DFT results

H-transfer step from adsorbed CH2C(OH)CHCO to the Rh(111) surface, CH2C(OH)CHCO* → CH2C(O)CHCO* + H* / harmonic transition-state theory on RPBE//rev-vdW-DF2 / base-10 logarithm of the forward reaction rate constant in s⁻¹ at 200 °C 7.3 / base-10 logarithm of the forward reaction rate constant in s⁻¹ at 300 °C 8.2 / base-10 logarithm of the forward reaction rate constant in s⁻¹ at 400 °C 8.9 / log10 of the backward rate constant in site⁻¹ s⁻¹ at 300 °C and unit coverages 6.0 / log₁₀ of the surface reaction probability per collision from the gas phase at 300 °C -0.4
GaAs, Ge dopant on an As site, q = -1, without phonon-carrier scattering / HSE06 (partly with r2SCAN force constants) + T-matrix and Boltzmann transport (remark: the same calculation in r2SCAN missed its lab check on dopants that give free carriers; the defect's scattering is probably a little low; the change in the bonds probably reaches beyond the atoms calculated) / critical defect concentration for a 10% drop in κL at room temperature 1.6e+20 per cm³
bare Cu(111) versus amorphous SiO2 with 4.1 Si-CH3 per nm², initial uptake of HfCl4 with no inhibitor, precursor at 10 Pa / transition-state theory on rev-vdW-DF2//r2SCAN+rVV10 (no better than guessing on published processes) (remark: this method missed its lab check on sticking probabilities; first steps on ideal surfaces, not a film's selectivity; one patch of a glass that a learned potential made; the limits are for a further step that takes 1 s or no time; the slab may have a lower form; this approach missed its lab check on selectivity) / lower limit of log10 of the uptake rate on Cu(111) over that on methylated SiO2 (150 °C) 8.6 / lower limit of log10 of the uptake rate on Cu(111) over that on methylated SiO2 (250 °C) 4.6 / lower limit of log10 of the uptake rate on Cu(111) over that on methylated SiO2 (350 °C) 1.9 / upper limit of log10 of the uptake rate on Cu(111) over that on methylated SiO2 (150 °C) 17.4 / upper limit of log10 of the uptake rate on Cu(111) over that on methylated SiO2 (250 °C) 14.8 / upper limit of log10 of the uptake rate on Cu(111) over that on methylated SiO2 (350 °C) 12.9
clean Ru(0001), (2,4-dimethylpentadienyl)(ethylcyclopentadienyl)ruthenium adsorbed on a full inhibitor layer of trimethoxy(propyl)silane (bound by Si(nPr)(OMe)3 → SiC6H15O3* + ½ H2; 1.9 per nm²), A = 1.57 nm², P = 10 Pa / transition-state theory on rev-vdW-DF2//r2SCAN+rVV10 (remark: not checked against measurements; with estimated vibrations) / log10 of the equilibrium fractional coverage of the molecular (non-dissociated) precursor state at 250 °C, ignoring its reactions -9.8
process e⁻ + PH(CF3) → PH⁻ + CF3 (DEA, gas phase) / B2GP-PLYP-D3(BJ)//ωB97X-D3(BJ) (remark: not checked against measurements) / thermochemical threshold at 0 K 1.85 eV
pristine RuAl(110), surface Ru atom (bonded to 6 Al and 4 Ru, and to N of the adsorbate; 0.2 Å above the adsorbate-free surface's top heavy atom; one of 2 alike) beside intact adsorbed SiMe2(NMe2)2, adsorbate coverage of 1.00 per nm² / r2SCAN on r2SCAN+rVV10 geometries / Q_Bader of Ru (ground state) -1.51 e / Bader charge of Ru with the core hole (hole charge included) -1.36 e
VOCl + O channel of gas-phase VO2Cl dissociation / PBE0-D3(BJ)//ωB97X-D3(BJ) (remark: not checked against measurements) / bond dissociation energy at 0 K 5.04 eV
hexagonal GaN [P6_3mc, hexagonal], Cd on Ga's site at the inversion domain boundary of the type IDB* on (10-10), charge state -1 / r²SCAN / net atomic charge of Cd from Bader analysis, site nearest the fault plane 1.00 e / distance between cadmium and its closest atom, for Cd on the site nearest the fault plane 2.144 Å / QTAIM charge of Cd at a site remote from the fault 1.00 e / Cd nearest-neighbour distance far from the fault plane 2.175 Å
polar o-ZrO2 (Pca21) with 12.5% La on the cation sublattice in adjacent-site clusters and 3.12% compensating vacancies on the O sublattice, no external stress, supercell composition Zr28La4O62 / GGA-PBEsol (remark: not checked against measurements; the polar phase is strongly distorted) / a lattice parameter 5.278 Å / unit-cell edge b 5.128 Å / unit-cell edge c 5.169 Å
amorphous oxide with a metal composition of In:Ga:Zn = 1:3:2, O atom (bonded to 2 Ga and 1 Zn; 3.54 Å from the defect) at an O vacancy holding one H (charge +1; as H on metal; the missing O was bonded to 1 In and 2 Ga; nearest metals Ga at 1.8 Å, In at 2.1 Å, Ga at 2.8 Å, Ga at 3.2 Å and Ga at 3.2 Å) / HSE06 on r2SCAN geometries (remark: such values missed their lab check; a learned potential made the glass) / ¹⁷O NMR quadrupolar coupling parameter C_Q 4.32 MHz
the aqueous cleavage of the Si-O bond of Si(OH)3-OSi(OSiH3)3 (a cluster model of SiO2) by F⁻, 3 further explicit waters, etchant at 1 mol/L, associative path / LC-ωPBE-D3(BJ)/SMD//B3LYP-D4 (remark: this method missed its lab check) / largest free energy barrier at 25 °C measured from the reactants or any preceding minimum 54.9 kJ mol⁻¹ / log10 of the per-bond transition state theory rate in s⁻¹ at 25 °C in 1 M etchant 3.2
amorphous HfO2 with 6.7 OH per 100 Å² of surface, reaction O-H* + HfCl4 → O-HfCl3* + HCl, A = 1.19 nm², P = 10 Pa / transition-state theory on r2SCAN+rVV10 (remark: this method missed its lab check on sticking probabilities; one patch of a glass that a learned potential made) / log10(r_net / s⁻¹) per site at 150 °C, competing reactions neglected -0.6 / log10(r_net / s⁻¹) per site at 250 °C, competing reactions neglected 1.9 / log10(r_net / s⁻¹) per site at 350 °C, competing reactions neglected 3.5 / log10(r_net / s⁻¹) per site at 450 °C, competing reactions neglected 4.0
SiMe3F adsorbed on α-cristobalite SiO2(101) with 4.9 single silanols per nm², not dissociated, surface concentration 0.61E14 cm-2 / r2SCAN+rVV10 / deformation energy of the surface 0.10 eV / molecular deformation energy on adsorption 0.03 eV / interaction energy between the deformed adsorbate and the deformed surface -0.71 eV / nonlocal dispersion contribution to the adsorption energy -0.23 eV
Ti-alloyed polar Pca2₁ ZrO2 with Ti on 6.25% of cation sites, film orientation (001), biaxial strain 0%, alloy model: one Zr30Ti2O64 SQS, domain state: single, tensor axes: 1 = long axis, 3 = P direction from the fluorite reference / GGA-PBEsol (remark: not checked against measurements) / elastic tensor component C44 78 GPa / elastic tensor component C55 73 GPa / elastic tensor component C66 115 GPa
asymmetric 52.2° grain boundary (3 -4 0)/(2 -11 10) (Σ75) in fluorite CoSi2 / GGA-PBEsol (remark: not checked against measurements) / excess energy of the grain boundary per unit area 1.29 J m⁻²
substitutional Ag on the Pd site in a freestanding pentagonal PdSe2 monolayer / rev-vdW-DF2 (remark: not checked against measurements) / formation energy when neutral (from fcc Ag and fcc Pd) 1.15 eV
BaPd5 [P6/mmm], r2SCAN structure / r²SCAN / vF (Fermi-surface average) 4.06 ×10⁵ m/s
Si, pair made of a Te substitutional and an Au substitutional, total spin moment of 2 μB in the +1 charge state and 1 μB in the 0 charge state / HSE06 (remark: the spin is unsure) / trap level Et − Ev (+/0) 0.46 eV / trap depth Ec − Et (+/0) 0.68 eV
Be-doped rock-salt MgO (6 Be replacing Mg in 16 formula units), stress-free P1 structure, one SQS configuration / r2SCAN+rVV10 (remark: not checked against measurements; the rock-salt cell is probably only metastable; the rock-salt cell is far from its ideal form) / O weight at the valence band maximum (VBM) 0.96 / relative contribution of O orbitals to the CB edge 0.54 / relative contribution of Mg orbitals to the CB edge 0.30 / relative contribution of Be orbitals to the CB edge 0.16
orthorhombic HfSi2 [Cmcm, orthorhombic], native Si interstitial, lowest-energy non-dumbbell interstitial found, in an open site / RPBE + dilute-defect thermodynamics (remark: not checked against measurements) / E_f^eff (300 °C, stoichiometric) 3.30 eV / apparent defect formation energy at 300 °C, 0.2 at.% excess Hf 3.87 eV / apparent defect formation energy at 300 °C, 0.2 at.% excess Si 3.01 eV
the (21-34) twin boundary in hcp Ti / LDA + Landauer transport (remark: the same calculation in r2SCAN missed its lab check; its magnetic state is unsure) / spin-up specific resistance 3.93 fΩ m² / AR_↓ 3.93 fΩ m²
oxidative addition reaction PtCl2(CO)2 + SiH2Cl2 → PtH(SiHCl2)Cl2(CO)2 in the gas phase / transition-state theory with Eckart tunneling on PBE0-D3(BJ)//ωB97X-D3(BJ) (remark: the same calculation in ωB97M-V missed its lab check on rates; may be far slower at low pressure) / log10(k∞/cm³ molecule⁻¹ s⁻¹) at 100 °C -28.0 / log10(k∞/cm³ molecule⁻¹ s⁻¹) at 200 °C -25.2 / log10(k∞/cm³ molecule⁻¹ s⁻¹) at 300 °C -23.3 / log10(k∞/cm³ molecule⁻¹ s⁻¹) at 400 °C -22.0
appearance of S⁺ from gas-phase SI under electron impact (co-products: I + 2 e⁻) / ωB97M-V//ωB97X-D3(BJ) (remark: not checked against measurements) / thermochemical threshold at 0 K 12.54 eV
amorphous oxide with a metal composition of In:Ga:Zn = 1:3:6, O atom (bonded to 1 In, 1 Ga and 1 Zn; 1.69 Å from the defect) at interstitial H (charge -1; as a hydroxyl; nearest metals Ga at 2.3 Å, Zn at 2.4 Å, Zn at 2.7 Å, Zn at 2.8 Å and In at 3.0 Å) / LAK on r2SCAN geometries (remark: such values missed their lab check; a learned potential made the glass; metals trap two of the electrons, and in HSE06 such forms are almost never as stable as charge +1) / ¹⁷O NMR quadrupolar coupling parameter C_Q 2.70 MHz
Ni(iPr-dad)2 adsorbed on Al/Ni-terminated NiAl(110), iPr-dad: 1,4-diisopropyl-1,4-diazabutadiene / optB88-vdW//rev-vdW-DF2 (remark: the same calculation in rev-vdW-DF2 missed its lab check on binding energies) / harmonic-oscillator adsorption free energy at 10 Pa, 200 °C 0.07 eV / harmonic-oscillator adsorption free energy at 10 Pa, 300 °C 0.37 eV / harmonic-oscillator adsorption free energy at 10 Pa, 400 °C 0.66 eV
gas-to-solid reaction forming one NbSi2(s) from NbCl5(g) and 9/2 SiH3CH3(g), with 5/2 SiCl2(g), 27/4 H2(g) and 9/2 CH3(g) as by-products / rev-vdW-DF2 (remark: this method missed its lab check, putting depositions too far uphill) / electronic energy of reaction 10.97 eV / reaction free energy ΔG(T = 200 °C, pi = 1 bar for each gas) 5.03 eV / reaction free energy ΔG(T = 300 °C, pi = 1 bar for each gas) 3.97 eV / reaction free energy ΔG(T = 400 °C, pi = 1 bar for each gas) 2.90 eV
CF3 on Ir(111) precovered with 0.25 ML O in fcc sites, (2×2) cell, not dissociated, surface concentration 0.98E14 cm-2 / r2SCAN+rVV10 (remark: a bond of the surface opens) / shortest F-Ir bond length between adsorbate and surface 2.34 Å / shortest C-O bond length between adsorbate and surface 1.27 Å / maximum change in C–F bond length upon adsorption 0.139 Å
(120)-twin boundary in MnP-prototype NiSi / RPBE (remark: not checked against measurements) / excess energy of the grain boundary per unit area 1.032 J m⁻²
amorphous Ga-Zn-O with Ga:Zn = 2:1, O atom (bonded to 1 Ga and 3 Zn at 1.91 to 2.10 Å), defect-free, melt-quenched sample 1 / r2SCAN with semicore states (remark: such values missed their lab check; a learned potential made the glass; the sign means little, as η is near 1) / ¹⁷O NMR quadrupolar coupling parameter C_Q -1.29 MHz
Lu- and Ta-codoped o-Hf0.5Zr0.5O2 (Pca2₁), Lu at 12.5% and Ta at 12.5% of the cation sublattice, zero external stress, random alloy modelled by one Hf12Zr12Lu4Ta4O64 SQS / r2SCAN+rVV10 (remark: not checked against measurements) / bulk modulus K (VRH) 210 GPa / Hill-averaged shear modulus 111 GPa
the reaction MoO(NH)Cl* → MoO(HCl)N* on Mo/N-terminated β-Mo2N(001) / rev-vdW-DF2 (remark: this method missed its lab check) / forward barrier Ea,fwd, referenced to the adsorbed reactant 2.50 eV
pristine TiN(100), HfCl4 adsorbed on a full inhibitor layer of 3-hexyne (bound by hexyne → C6H9* + ½ H2; 2.8 per nm²), in-plane cell area 1.78 nm² / rev-vdW-DF2//r2SCAN+rVV10 (remark: not checked against measurements; its electronic state is in doubt) / molecular E_ads, negative for exothermic adsorption -0.35 eV